With rev-vdW-DF2, we obtain for H absorbed interstitially just beneath the NiSi(111) surface with Ni/Si termination (axes b < a < c, the most weakly bound atom of an adsorbed layer of 10.4 H atoms/nm² (8 per cell), with the others left on the surface, most stable site up to 2.15 Å deep) a largest displacement of a host atom (in the cell, from all its H atoms together) of 1.37 Å and a strain energy of the host lattice (in the cell, from all its H atoms together) of 1.26 eV.